Within DFT-PBEsol, V3Pd4 (space group P6/mmm) is found to have a mean density of states in a window of roughly ±0.2 eV centred on E_F of 0.830 states/eV per atom.
Within DFT-PBEsol, NbTaW2Si2 (space group Fmm2) is found to have a mean density of states in a window of roughly ±0.2 eV centred on E_F of 0.757 states/eV per atom, a Hill shear modulus of 120.2 GPa, a VRH-averaged elastic modulus E of 311.1 GPa, a polycrystalline Poisson's ratio ν (Hill average) of 0.294, a longitudinal wave speed c_L in a polycrystal of 5.669 km s⁻¹ and a transverse acoustic velocity v_T in polycrystalline form of 3.060 km s⁻¹.
Ni6SiAs (space group P4/mmm) was studied in optB86b-vdW (remark: doubtful: the average over energy may be far from the value at the Fermi level itself, and can even change the other way), where its mean density of states in a window of roughly ±0.2 eV centred on E_F equals 0.624 states/eV per atom.
NbW2Pd3 (space group P4/mmm) was studied in DFT-r2SCAN, where its mean density of states in a window of roughly ±0.2 eV centred on E_F equals 0.623 states/eV per atom, its ħω_p (directional average) equals 5.801 eV, its ħω_p,ab equals 6.005 eV, its ρ × λ (directional average) equals 9.428 10⁻¹⁶ Ω m² and its ρ_0λ within the basal plane equals 8.726 10⁻¹⁶ Ω m².
Sr2Zn2GeSn (space group P-6m2) was studied in DFT-PBEsol, where its mean density of states in a window of roughly ±0.2 eV centred on E_F equals 0.291 states/eV per atom, its Hill shear modulus equals 32.04 GPa, its VRH-averaged elastic modulus E equals 77.95 GPa, its C11 equals 112.0 GPa, its C12 equals 27.83 GPa and its C13 equals 28.29 GPa.
Ca3NiAl3Si2 (space group P-62m) was studied in DFT-HSE06 (remark: doubtful), where its mean density of states in a window of roughly ±0.2 eV centred on E_F equals 0.358 states/eV per atom.
Within DFT-r2SCAN, discandium carbide (Sc2C) (space group P-3m1) (-0.5% (0001) biaxial strain) is found to have a mean density of states in a window of roughly ±0.2 eV centred on E_F of 0.760 states/eV per atom, a ⟨v_F⟩ of 2.218 10⁵ m/s, an elastic strain energy of 0.689 meV atom⁻¹ and a mean in-plane normal stress in the tension-positive convention of -1.286 GPa.
MgGaP (space group P4/nmm) was studied in DFT-r2SCAN, where its mean density of states in a window of roughly ±0.2 eV centred on E_F equals 0.358 states/eV per atom.
La2Co4Bi3As (space group Amm2) was studied in DFT-r2SCAN, where its mean density of states in a window of roughly ±0.2 eV centred on E_F equals 0.329 states/eV per atom, its spin polarization around the Fermi energy equals 49.08 % and its largest local spin magnetic moment μ_spin equals 1.540 μB.
Within SCAN, MgYCuZn (space group F-43m) (in the MgScCuZn lattice) is found to have a mean density of states in a window of roughly ±0.2 eV centred on E_F of 0.443 states/eV per atom and a ⟨v_F⟩ of 5.799 10⁵ m/s.
Within DFT-PBEsol, AgCuAl6 (space group Cmmm) is found to have a mean density of states in a window of roughly ±0.2 eV centred on E_F of 0.300 states/eV per atom.
Within DFT-PBEsol, Ga4NAs2Bi (space group I-42m) is found to have a mean density of states in a window of roughly ±0.2 eV centred on E_F of 0.102 states/eV per atom, a Hill shear modulus of 42.12 GPa, a VRH-averaged elastic modulus E of 106.7 GPa, a C11 of 116.6 GPa, a C12 of 54.40 GPa and a C13 of 59.07 GPa.
BaPdSnSi2 (space group I4mm) was studied in WC, where its mean density of states in a window of roughly ±0.2 eV centred on E_F equals 0.369 states/eV per atom.
InB3Sb2As2 (space group Amm2) (-4.5% biaxial (001) strain at constant perpendicular cell length) was studied in DFT-r2SCAN, where its mean density of states in a window of roughly ±0.2 eV centred on E_F equals 0.176 states/eV per atom, its elastic strain energy equals 52.28 meV atom⁻¹ and its mean in-plane normal stress in the tension-positive convention equals -10.64 GPa.
Within DFT (LDA), YNi4Sn (space group Cmmm) is found to have a mean density of states in a window of roughly ±0.2 eV centred on E_F of 0.760 states/eV per atom.
TaPtSi (space group P63mc) was studied in r²SCAN+rVV10, where its mean density of states in a window of roughly ±0.2 eV centred on E_F equals 0.575 states/eV per atom.
Within DFT-PBEsol, Be2ScWS3O3 (space group P1) (remark: doubtful: a missing or small moment may come from starting with too little spin, or none) is found to have a mean density of states in a window of roughly ±0.2 eV centred on E_F of 0.460 states/eV per atom.
TiSnSeTe3 (space group P3m1) was studied in r²SCAN+rVV10, where its mean density of states in a window of roughly ±0.2 eV centred on E_F equals 0.541 states/eV per atom.
Ag4CdN2 (space group R-3m) was studied in rMS-RPBEl, where its mean density of states in a window of roughly ±0.2 eV centred on E_F equals 0.302 states/eV per atom.
Within DFT-PBEsol, Ca3Cd2As4 (space group C2/m) is found to have a mean density of states in a window of roughly ±0.2 eV centred on E_F of 0.144 states/eV per atom.
Within AM05, Ti2Ru3IrAl2 (space group I-4m2) is found to have a mean density of states in a window of roughly ±0.2 eV centred on E_F of 0.522 states/eV per atom.
Within r²SCAN-L, L12 ZrRh3 (+3.6% biaxial (111) strain at constant perpendicular cell length) is found to have a mean density of states in a window of roughly ±0.2 eV centred on E_F of 1.001 states/eV per atom, a ⟨v_F⟩ of 3.937 10⁵ m/s, an elastic strain energy of 56.44 meV atom⁻¹ and a mean in-plane normal stress in the tension-positive convention of 15.04 GPa.
V2MoPd (space group P4/nmm) was studied in DFT-r2SCAN, where its mean density of states in a window of roughly ±0.2 eV centred on E_F equals 0.700 states/eV per atom.
AuCu4 (space group I4/m) was studied in AM05, where its mean density of states in a window of roughly ±0.2 eV centred on E_F equals 0.293 states/eV per atom.